First-principles data

β-Si3N4(0001) with 6.0 × 10¹⁴ cm⁻² OH and 6.0 × 10¹⁴ cm⁻² NH, tetrakis(dimethylamido)hafnium adsorbed on a full inhibitor layer of bis(dimethylamino)dimethylsilane (bound by SiMe2(NMe2)2 + H* → SiC4H12N* + C2H7N; 2.0 per nm²), less one molecule per cell,, A = 1.50 nm² per cell
functional: r2SCAN+rVV10
remark: the slab has a lower form
shortest nitrogen–hydrogen distance, from the molecule to the surface: 1.62 angstrom
z-position of the precursor Hf relative to the top heavy atom of the undisturbed layer: 1.1 angstrom
sum of the Bader net atomic charges over the adsorbed molecule: 0.10 e